DFT results

amorphous InGaZnO_x (In/Ga/Zn molar ratio 2/1/1), O atom (bonded to 1 In, 1 Ga and 1 Zn; 2.73 Å from the defect) at an O vacancy holding two H (charge +2; as one H on metal and a hydroxyl; the missing O was bonded to 1 In, 1 Ga and 1 Zn; nearest metals Ga at 1.8 Å, Zn at 2.1 Å, In at 2.1 Å, Ga at 3.0 Å and Zn at 3.6 Å) by r²SCAN (remark: not checked against measurements; a learned potential made the glass; includes a lasting rearrangement of the glass; without the cell's charged background, about 0.2 eV higher per unit of positive charge; with the core hole its sign may differ) -> initial-state oxygen 1s core-electron binding energy minus its mean value in the film without defects -0.18 eV, initial-state contribution to the O 1s binding energy shift, referenced to the same atom with no defect present 0.35 eV
cubic platinum (Pt) (Fm-3m), free-standing wire, 1.95 nm across and running along [110],, 55 atoms per unit cell, T = 300 K, transport along the wire axis by RPBE on rescaled PBEsol geometries (remark: not checked against measurements; the k-mesh may miscount a channel) -> ballistic Landauer conductance at μ − E_F = -0.2 eV 53.2 G₀, ballistic Landauer conductance at μ − E_F = -0.1 eV 51.9 G₀, ballistic Landauer conductance at μ − E_F = +0.1 eV 44.8 G₀, ballistic Landauer conductance at μ − E_F = +0.2 eV 41.2 G₀
clean Cu(111) surface, full inhibitor layer of butanethiol (bound by BuSH → C4H9S* + ½ H2), 1.48 nm² periodic slab, molecular surface concentration 6.1 nm⁻² by optB88-vdW//r2SCAN+rVV10 (remark: r2SCAN+rVV10 missed its lab check on layers' densities and losses) -> mean reaction energy, ΔE_rxn, per molecule -1.38 eV, reaction energy of putting back the most weakly held molecule -1.59 eV
amorphous Ga2O3 (a-Ga2O3), O atom (neighbours Ga at 1.87 Å (which has 4 O), Ga at 1.88 Å (5 O), Ga at 1.92 Å (3 O); 2.99 Å from the defect) at an O vacancy (charge +1; the missing O was bonded to 3 Ga; nearest metals Ga at 1.7 Å, Ga at 2.0 Å, Ga at 2.3 Å, Ga at 3.1 Å and Ga at 3.2 Å) by r²SCAN (remark: not checked against measurements; a learned potential made the glass; this form is never the stable one in HSE06) -> isotropic component of the ¹⁷O hyperfine tensor -60.5 MHz, principal ¹⁷O hyperfine coupling constant of smallest magnitude -48.1 MHz, intermediate-magnitude principal value of the ¹⁷O hyperfine tensor -48.3 MHz, largest-magnitude principal value of the ¹⁷O hyperfine tensor -85.1 MHz
α-cristobalite SiO2(101) terminated by 4.9 non-geminal single silanol groups per nm², reaction O-H* + Sn(NMe2)4 → O-Sn(NMe2)3* + HNMe2 (first ligand exchange), lateral cell area of 1.63 nm² by rev-vdW-DF2//r2SCAN+rVV10 (remark: not checked against measurements) -> energy of adsorption before reaction, with negative values for bound states -1.33 eV, net reaction energy including product desorption, from separated reactants to separated products -1.38 eV, ΔE_rxn from the separated reactants to the adsorbed products, prior to desorption -1.90 eV, energy of desorption of the gaseous product 0.52 eV
a-InGaZnO4 model prepared by cooling at 270 K/ps, In atom (neighbours O at 2.03, 2.13, 2.14, 2.14 and 2.59 Å; nearest metal In at 3.15 Å; 5.29 Å from the defect) at an O vacancy holding one H (charge 0; as H on metal; the missing O was bonded to 2 In, 1 Ga and 1 Zn; nearest metals Ga at 1.8 Å, Zn at 1.8 Å, In at 2.3 Å, In at 3.5 Å and In at 3.6 Å) by LAK on r2SCAN geometries (remark: not checked against measurements; a learned potential made the glass; the isotropic part lacks core polarization; this form is never the stable one in HSE06) -> isotropic ¹¹⁵In HFCC 223 MHz, ¹¹⁵In hyperfine coupling tensor principal component (smallest in magnitude) 202 MHz, principal value of A(¹¹⁵In) with the second-largest magnitude 205 MHz, principal hyperfine parameter A_ii of ¹¹⁵In (largest in magnitude) 261 MHz
OH-terminated amorphous Al2O3 (7.2 OH nm⁻²), reaction WF6 → WF5* + F* at a full inhibitor layer of bis(dimethylamino)dimethylsilane (bound by SiMe2(NMe2)2 + H* → SiC4H12N* + C2H7N; 1.8 per nm²), less one molecule per cell,, slab cell with a surface area of 1.11 nm² by optB88-vdW//r2SCAN+rVV10 (remark: not checked against measurements; one patch of a glass that a learned potential made; other bonds change too; the slab has a lower form) -> adsorbed-product state energy with respect to the isolated reactants -1.89 eV
rutile polymorph of TiO2, (101) layer biaxially strained by -2%, P21/c space group by GGA-PBEsol (remark: not checked against measurements) -> calculated E_g 1.8 eV